Q: What does PBEsol give for HfO<sub>2</sub> (polar orthorhombic, Pca2_1) with Y on 6.25% of cation sites and O-site vacancies of which 1.56% of O sites are compensating and 1.56% uncompensated (stress-free, one SQS (Hf<sub>30</sub>Y<sub>2</sub>O<sub>62</sub>), homogeneous switching, polar layers become spacers and spacers become polar) (remark: not checked against measurements)?
A: The activation barrier for ferroelectric switching is 60.5 meV per formula unit, the energy difference between the reversed and initial states at fixed dopant positions is 8.4 meV per formula unit and the P<sub>s</sub> along c (ΔP/2) is 53.1 μC/cm2.

Q: What does CCSD(T)//ωB97X-D3(BJ) give for the electron-induced heterolysis ZnCl(NH<sub>2</sub>) → ZnCl⁺ + NH<sub>2</sub>⁻ in the gas phase (remark: not checked against measurements)?
A: The thermodynamic threshold energy at 0 K is 11.78 eV.

Q: What does LAK on r2SCAN geometries give for an O atom (bonded to 4 In at 2.15 to 2.35 Å) in a-InGaZnO<sub>4</sub> (cooling rate 3 K/ps) (no defects, quench #5) (remark: such values missed their lab check; a learned potential made the glass)?
A: The ¹⁷O quadrupolar coupling constant C_Q is 2.74 MHz.

Task: estimate the r2SCAN result for substitutional Co on the Zn site in zinc monoxide.
Answer: Co–O nearest-neighbour bond length for charge +1 1.88 Å, Co dopant offset from the lattice site at q = +1 0.02 Å, Co–O nearest-neighbour bond length for charge 0 1.97 Å and Co dopant offset from the lattice site at q = 0 0.00 Å

Task: estimate the optB88-vdW//rev-vdW-DF2 result for the formation of CH<sub>3</sub>CHOH* and H* from CH<sub>3</sub>CH<sub>2</sub>OH* on the Ru(0001) slab with EtCp preadsorbed at a surface density of 1.9 nm⁻² (surface cell area 1.59 nm²) (remark: the same calculation in rev-vdW-DF2 missed its lab check on clean surfaces' barriers; it binds differently on the clean surface; the clean surface's cell may differ in width).
Answer: change in transition-state energy from the clean surface, with both energies relative to the gas 0.45 eV

Q: What does PBEsol (partly with r2SCAN force constants) + T-matrix give for interstitial C in wurtzite AlN (space group P63mc) (charge +2) (remark: not checked against measurements; the defect's scattering is probably a little low; a weak resonance can come from the cell's size; from a small supercell, whose images affect the defect strongly)?
A: The resonance frequency for phonon scattering is 4.2 THz.

Q: What does RPBE//r2SCAN+rVV10 give for the etch step *HfF5 + HCl(g) → *HfF5-Cl + H (on 1 F) (HCl splitting its H-Cl bond) on fluorinated monoclinic HfO2(-111), with 18.3 F per nm² (1.31 nm² cell) (remark: not checked against measurements; other bonds change too; the product isn't quite the equation's; the surface is metastable, as it has a lower form)?
A: The energy of reaction, separated reactants to product is 0.73 eV.

Q: What does B3LYP-D4/C-PCM give for the fifth intermediate in the aqueous cleavage of the Si-O bond of SiF3-OGe(OH)3 (a cluster model of SiGe's oxide) by water (helped by H3PO4) (3 further explicit waters, etchant at 1 mol/L, associative path; at this point: adduct)?
A: The Si(central)–O(leaving) bond length is 1.834 Å.

Q: What does HSE06 on r2SCAN geometries give for an H atom (neighbours In at 1.78 Å (which has 5 O), In at 2.07 Å (4 O), In at 2.35 Å (6 O); nearest O at 2.50 and 2.58 Å; H at 2.21 Å) at an O vacancy holding two H (charge 0; as two H on metals; the missing O was bonded to 3 In; nearest metals In at 2.0 Å, In at 2.2 Å, In at 2.3 Å, Ga at 3.0 Å and Zn at 3.1 Å) in amorphous In-Ga-Zn oxide (In:Ga:Zn = 4:2:3) (remark: such values missed their lab check, which had only other elements; a learned potential made the glass)?
A: The ²H quadrupole coupling constant C_Q is 0.066 MHz and the η (EFG) is 0.25.

Q: What does ωB97M-V/SMD//B3LYP-D4 with no outer waters give for aqueous [SnCl3(OH)]²⁻ (seesaw, singlet)?
A: The highest occupied orbital eigenvalue ε<sub>H</sub> is -7.885 eV, the LUMO level (possibly a diffuse orbital) is 0.830 eV, the continuum solvation energy is -721.5 kJ mol⁻¹ and the molecular dipole moment referenced to the center of mass is 5.13 D.

Task: estimate the unimolecular rate theory on CCSD(T)//PBE0-D3(BJ) result for gaseous Al(EtCp) (partial pressure 10 Pa in 100 Pa of N<sub>2</sub>) (remark: the same calculation in ωB97M-V missed its lab check on main-group rates).
Answer: upper-limit log10 k<sub>tot</sub> (k<sub>tot</sub> in s⁻¹), single-step unimolecular dissociation, all channels, 100 °C -20.8, upper-limit log10 k<sub>tot</sub> (k<sub>tot</sub> in s⁻¹), single-step unimolecular dissociation, all channels, 200 °C -12.6, upper-limit log10 k<sub>tot</sub> (k<sub>tot</sub> in s⁻¹), single-step unimolecular dissociation, all channels, 300 °C -7.2, upper-limit log10 k<sub>tot</sub> (k<sub>tot</sub> in s⁻¹), single-step unimolecular dissociation, all channels, 400 °C -3.4 and temperature at which the maximum estimate of the total one-step unimolecular dissociation rate reaches 0.01 s⁻¹ 450 °C

Q: What does PBE0-D3(BJ) give for the gas-phase reaction PdBr2 → PdBr + Br (remark: a ground state's spin is unsure)?
A: The Pd-Br bond distance to the departing ligand in the reactant complex is 2.295 Å, the Wiberg-Mayer bond order to the leaving group (total) is 0.84, the relaxed force constant of the cleaved bond, before cleavage is 219 N/m, the total Bader charge of the departing ligand in the reactant complex is -0.22 e and the electronic bond dissociation energy without fragment relaxation is 203 kJ mol⁻¹.

Q: What does ωB97M-V//ωB97X-D3(BJ) give for AsH⁺ formation from gas-phase AsHBr (e⁻ + AsHBr → AsH⁺ + Br + 2e⁻) (remark: not checked against measurements)?
A: The thermodynamic threshold energy at 0 K is 11.98 eV.

Q: What does HSE06 give for substitutional P on the N site in gallium mononitride (charge +1, spin 1/2, about C1 symmetry, nucleus: Ga with 3 N at 1.93 Å and 1 P at 2.23 Å, 2.23 Å from the atom with the most spin)?
A: The ⁶⁹Ga nuclear quadrupole coupling eQV_zz/h is 13.6 MHz, the quadrupole asymmetry parameter is 0.14, the net unpaired spin inside the atomic Voronoi polyhedron is -0.002 electrons, the N<sub>s</sub>↑ − N<sub>s</sub>↓ in the atom's PAW sphere is -0.003 electrons, the N<sub>p</sub>↑ − N<sub>p</sub>↓ in the atom's PAW sphere is -0.005 electrons and the d-orbital spin population in the atom's PAW sphere is 0.004 electrons.

Q: What does r2SCAN-D4//ωB97X-D3(BJ) give for the gas-phase ion-pair formation e⁻ + TaF(NH2) → TaF⁺ + NH2⁻ + e⁻ (remark: not checked against measurements; a ground state's spin is unsure)?
A: The thermodynamic threshold energy at 0 K is 11.54 eV.

Q: What does ωB97X-D3(BJ) give for gaseous GeCl(NH2)2 (name: diamidochlorogermanium)?
A: The lowest Hirshfeld spin population of any NH2 ligand is 0.10 and the max. Hirshfeld spin on one NH2 ligand is 0.16.